FePt₃Ni₄ (space group No. 71); PET-OMat-S (machine-learned potential); heat of formation -0.14 eV per atom
Sc3Pd2GaSn3 (space group P-6); HSE06; heat of formation -0.82 eV per atom
TaSn₃Se₈ (space group No. 164); TM (remark: doubtful: it includes the strain energy of another functional's geometry); heat of formation -0.50 eV per atom
YPd2Zn (space group Pmma); r2SCAN; heat of formation -0.71 eV per atom
BaSrCdLaTe4 (space group Imma), Imma order with 50% unlike pairs; SG4 (remark: doubtful: it includes the strain energy of another functional's geometry); heat of formation -1.23 eV per atom
Ba₆NiAu (space group No. 163); PET-OMat-S (machine-learned potential); heat of formation -0.20 eV per atom
UPt₂In (space group No. 139); HSE06 (remark: doubtful: it includes the strain energy of another functional's geometry); heat of formation -0.92 eV per atom
Ti₅Cu₄Pt (space group No. 123); PBEsol; heat of formation -0.22 eV per atom